gaseous PH2(NCO)⁻, doublet, in loosely held pieces, anion of: (isocyanato)phosphine by ωB97X-D3(BJ) -> charge on the P atom from Hirshfeld population analysis (HPA) -0.14 e, charge on each hydrogen atom by Hirshfeld partitioning -0.03 e, P Hirshfeld spin population 0.78, spin population (Hirshfeld) of each hydrogen atom 0.03
gaseous PH(NH2)⁻, singlet, anion of: amidohydridophosphorus by ωB97X-D3(BJ) -> charge on the P atom from Hirshfeld population analysis (HPA) -0.62 e, Hirshfeld charge of the monatomic H ligand on the P center -0.12 e, Hirshfeld charge on the NH2 ligand -0.26 e
gaseous PCl2(OiPr)⁻, doublet, anion of: dichloro(isopropoxy)phosphine by ωB97X-D3(BJ) -> charge on the P atom from Hirshfeld population analysis (HPA) 0.13 e, minimum Hirshfeld atomic charge q(Cl) -0.48 e, maximum Cl partial atomic charge (Hirshfeld) -0.43 e, Hirshfeld (stockholder) charge of the isopropoxy moiety -0.22 e, P Hirshfeld spin population 0.75, spin population (Hirshfeld) of each chlorine atom 0.07
gaseous P(SH)2⁺, singlet, cation of: bis(sulfanyl)phosphorus by ωB97X-D3(BJ) -> charge on the P atom from Hirshfeld population analysis (HPA) 0.38 e, Hirshfeld charge of each hydrosulphide ligand 0.31 e
gaseous PN, name: phosphorus mononitride by ωB97X-D3(BJ) -> charge on the P atom from Hirshfeld population analysis (HPA) 0.30 e, charge on the N atom from Hirshfeld population analysis (HPA) -0.30 e
gaseous PO2I, name: iododioxophosphorus by ωB97X-D3(BJ) -> charge on the P atom from Hirshfeld population analysis (HPA) 0.52 e, charge on each oxygen atom by Hirshfeld partitioning -0.32 e, charge on the I atom from Hirshfeld population analysis (HPA) 0.12 e
gaseous PH(iPr), name: hydrido(isopropyl)phosphorus by ωB97X-D3(BJ) -> charge on the P atom from Hirshfeld population analysis (HPA) 0.05 e, Hirshfeld charge of the monatomic H ligand on the P center -0.01 e, iPr group charge (Hirshfeld) -0.04 e, P Hirshfeld spin population 0.86, integrated spin density on the monoatomic H ligand of the central P (Hirshfeld partitioning) 0.03, Hirshfeld spin population on the isopropyl ligand 0.11
gaseous P(OEt)2⁺, singlet, cation of: diethoxophosphorus by ωB97X-D3(BJ) -> charge on the P atom from Hirshfeld population analysis (HPA) 0.61 e, least positive Hirshfeld charge on one ethoxo ligand 0.19 e, most positive Hirshfeld charge on one ethoxo ligand 0.20 e
gaseous POBr, name: bromooxophosphorus by ωB97X-D3(BJ) -> charge on the P atom from Hirshfeld population analysis (HPA) 0.39 e, charge on the O atom from Hirshfeld population analysis (HPA) -0.30 e, charge on the Br atom from Hirshfeld population analysis (HPA) -0.09 e
gaseous P(vinyl)⁺, doublet, rearranged, cation of: vinylphosphorus by ωB97X-D3(BJ) -> charge on the P atom from Hirshfeld population analysis (HPA) 0.59 e, P Hirshfeld spin population 0.92
gaseous PH2Et⁺, doublet, cation of: ethylphosphine by ωB97X-D3(BJ) -> charge on the P atom from Hirshfeld population analysis (HPA) 0.53 e, stockholder (Hirshfeld) charge on each H atom attached solely to the central P 0.09 e, q<sub>Hirshfeld</sub>(Et) 0.28 e, P Hirshfeld spin population 0.79, Hirshfeld spin population on each terminal H atom bonded to the central P 0.04, Hirshfeld-integrated spin density on the ethyl moiety 0.14
gaseous P(OMe)⁻, doublet, anion of: methoxophosphorus by ωB97X-D3(BJ) -> charge on the P atom from Hirshfeld population analysis (HPA) -0.65 e, Hirshfeld charge on the methoxy ligand -0.35 e, P Hirshfeld spin population 0.87, Hirshfeld spin population on the methoxy ligand 0.13
gaseous POI2, name: diiodooxophosphorus by ωB97X-D3(BJ) -> charge on the P atom from Hirshfeld population analysis (HPA) 0.29 e, charge on the O atom from Hirshfeld population analysis (HPA) -0.32 e, charge on each iodine atom by Hirshfeld partitioning 0.01 e, P Hirshfeld spin population 0.39, O Hirshfeld spin population 0.19, spin population (Hirshfeld) of each iodine atom 0.21
gaseous P(OH)3⁻, doublet, in loosely held pieces, anion of: trihydroxyphosphine by ωB97X-D3(BJ) -> charge on the P atom from Hirshfeld population analysis (HPA) -0.15 e, P Hirshfeld spin population 0.73
gaseous PH2Cl, name: chlorophosphine by ωB97X-D3(BJ) -> charge on the P atom from Hirshfeld population analysis (HPA) 0.12 e, charge on each hydrogen atom by Hirshfeld partitioning 0.00 e, charge on the Cl atom from Hirshfeld population analysis (HPA) -0.12 e
gaseous PBr3⁻, doublet, anion of: phosphorus tribromide by ωB97X-D3(BJ) -> charge on the P atom from Hirshfeld population analysis (HPA) 0.04 e, minimum Hirshfeld atomic charge q(Br) -0.43 e, maximum Br partial atomic charge (Hirshfeld) -0.17 e, P Hirshfeld spin population 0.72, spin population (Hirshfeld) of each bromine atom 0.09